Simulation summary

LDA run on magnesium germanium nitride (R-3m) finished: elastic Debye temperature θD = 849.9 K
DD-r2SCANH run on Cs2TlInBr4 (P2/m) finished: calculated minimum direct band gap = 4.815 eV